Calculated properties

## C8H5KO4 in No. 29
r2SCAN+rVV10 results
formation energy: -0.61 eV/atom

## K2MgGeSe4 in I-42m
r2SCAN+rVV10 results
formation energy: -1.14 eV/atom

## Y-Co compound Y5Co2 in No. 15
r2SCAN results
formation energy: -0.03 eV/atom

## Mg4Al3 in C2/m
r2SCAN results
formation energy: 0.03 eV/atom

## Ba-Mg-Ga compound BaMg9Ga2 in No. 141
r2SCAN results
formation energy: -0.15 eV/atom

## Li3In(PO4)2 in No. 12
r2SCAN results
formation energy: -2.43 eV/atom

## C15H15Cl2N3O4 in No. 2
r2SCAN+rVV10 results
formation energy: -0.24 eV/atom

## Chevrel-phase UMo6S8
r2SCAN results
formation energy: -1.01 eV/atom

## bismuth zinc titanate in No. 8
r2SCAN+rVV10 results
formation energy: -2.01 eV/atom

## Y2Ge2Bi in No. 127
r2SCAN results
formation energy: -0.73 eV/atom

## MoMn4SiC in No. 36
r2SCAN results
formation energy: -0.20 eV/atom

## YbSc3(BO3)4 in P-1
r2SCAN results
formation energy: -3.23 eV/atom

## Sr2Au4InAl3 in P-4m2
r2SCAN results
formation energy: -0.67 eV/atom

## La-Hf-Zn compound LaHfZn2 in No. 123
r2SCAN results
formation energy: -0.22 eV/atom

## barium hafnium selenide BaHfSe3 in No. 20
r2SCAN+rVV10 results
formation energy: -1.88 eV/atom

## rubidium bismuth bromide RbBiBr4 in No. 15
r2SCAN+rVV10 results
formation energy: -1.21 eV/atom

## Co-Ni compound CoNi3 in No. 44
r2SCAN results
formation energy: 0.03 eV/atom

## TiMnNi2Ir2Al2 in P-4m2
r2SCAN results
formation energy: -0.76 eV/atom

## ZnSbO2Br in P21/m
r2SCAN+rVV10 results
formation energy: -1.35 eV/atom

## Sc-Rh-In compound Sc2Rh5In in No. 55
r2SCAN results
formation energy: -0.74 eV/atom

## C6H5NO4S in No. 14
r2SCAN+rVV10 results
formation energy: -0.30 eV/atom

## Ti5Pt6Cu in Immm
r2SCAN results
formation energy: -0.90 eV/atom

## Cr-Pd-Cu compound Cr2Pd4Cu3 in No. 12
r2SCAN results
formation energy: -0.11 eV/atom

## β-Cu2V2O7 in C2/c
r2SCAN+U results
formation energy: -1.79 eV/atom

## TaNb5 in Cmmm
r2SCAN results
formation energy: 0.00 eV/atom

## strontium silver germanide SrAgGe3 in No. 107
r2SCAN results
formation energy: -0.28 eV/atom

## Zr2Fe2Ge2C in No. 12
r2SCAN results
formation energy: -0.53 eV/atom

## ZnNiOS in No. 186
r2SCAN results
formation energy: -0.81 eV/atom

## Tl2WCl8 in C2/m
r2SCAN+rVV10 results
formation energy: -1.06 eV/atom

## Cs2HgSBr6 in I4/mmm
r2SCAN+rVV10 results
formation energy: -1.00 eV/atom

## MnFe3Sb2(PO4)6 in No. 1
r2SCAN+U results
formation energy: -2.15 eV/atom

## yttrium scandium selenide Y3Sc4Se8 in No. 12
r2SCAN results
formation energy: -1.98 eV/atom